According to r²SCAN, Ti2NiZn in P4mm has an avg. Im ε_inter for λ from 800 to 2500 nm of 29.

According to r²SCAN, Sc6NiZn5 in Cmmm has an avg. Im ε_inter for λ from 800 to 2500 nm of 16.

At the r²SCAN level, monoclinic Cu-Ag-Zn compound Cu2Ag5Zn4 in C2/m, No. 12 shows an avg. Im ε_inter for λ from 800 to 2500 nm of 31.

According to r²SCAN, monoclinic Pt-Ag-Au compound Pt2AgAu in C2/m, No. 12 has an avg. Im ε_inter for λ from 800 to 2500 nm of 32.

According to r²SCAN, Y2CoCdC in P4/mmm has an avg. Im ε_inter for λ from 800 to 2500 nm of 26.

According to r²SCAN, monoclinic Rh-Ir-In compound Rh5IrIn6 in P2/m, No. 10 has an avg. Im ε_inter for λ from 800 to 2500 nm of 19.

At the r²SCAN level, tetragonal SrRu2Ge2 (strontium ruthenium germanide) in I4/mmm, No. 139 shows an avg. Im ε_inter for λ from 800 to 2500 nm of 27.

According to r²SCAN, Nb4SbS8 in P63/mmc has an avg. Im ε_inter for λ from 800 to 2500 nm of 4.5.